Formula & Symmetry & Case & Theory & Remark & Result \\
\hline
Mn3BeTe4 & P3m1, #156 & - & DFT-PBEsol & not the ground state & wavenumber of the lowest-lying optical phonon at the Brillouin zone centre (negative if imaginary) 24.96 cm⁻¹ \\
MgYPdGa & F-43m & - & DFT-HSE06 & - & wavenumber of the lowest-lying optical phonon at the Brillouin zone centre (negative if imaginary) 73.36 cm⁻¹ \\
Pt2CdSi2 & C2/m, #12 & in the unit cell of MgPt2Si2 & PET-OMAD-S (machine-learned potential) & - & wavenumber of the lowest-lying optical phonon at the Brillouin zone centre (negative if imaginary) 64.31 cm⁻¹ \\
Pt3Ti2ZrSi3 & P3m1, #156 & under biaxial strain of -1% in the (0001) plane & DFT-PBEsol & - & wavenumber of the lowest-lying optical phonon at the Brillouin zone centre (negative if imaginary) 75.89 cm⁻¹; relative permittivity εr (electronic contribution, averaged over directions) 17.51; mean long-wavelength refractive index 4.184 \\